Computed values

Calculations on La2Cr2O3Te2 (I4/mmm, tetragonal) with DFT-PBEsol (remark: not the ground state) yield a formation energy per atom of -1.90 eV per atom.

With SCAN, we obtain for ordered BeS0.2Te0.8 (R3m, rhombohedral) (remark: doubtful: it includes the strain energy of another functional's geometry) a formation energy per atom of -0.53 eV per atom.

With DFT-PBEsol, we obtain for FeRuGa6 (Pmn21) a formation energy per atom of -0.32 eV per atom.

Calculations on W2Ni (I4/mcm, tetragonal) with AM05 yield a formation energy per atom of 0.07 eV per atom.

With DFT-HSE06, we obtain for Hf4CN (Cmmm, orthorhombic) (remark: doubtful: it includes the strain energy of another functional's geometry) a formation energy per atom of -1.00 eV per atom.

Calculations on Ti2WAl3 (Cmmm, orthorhombic) with DFT-HSE06 yield a formation energy per atom of -0.31 eV per atom.

Calculations on Ta2W3CN4 (P-6m2, hexagonal) with DFT-PBEsol yield a formation energy per atom of -0.54 eV per atom.

Calculations on lanthanum oxytelluride (P-3m1, trigonal) with TM yield a formation energy per atom of -3.01 eV per atom.

Calculations on Zr2AlB6 (R-3m) with DFT (LDA) yield a formation energy per atom of -0.69 eV per atom.

With DFT-r2SCAN, we obtain for In5Ga2Sb7 (I-4m2, tetragonal) a formation energy per atom of -0.22 eV per atom.

With MACE-MPA-0 (machine-learned potential), we obtain for ordered PbSnSe0.5STe0.5 (Pmmm, orthorhombic) a formation energy per atom of -0.42 eV per atom.

With DFT-HSE06, we obtain for Ca2RuGa3 (R-3m) (remark: doubtful: it includes the strain energy of another functional's geometry) a formation energy per atom of -0.44 eV per atom.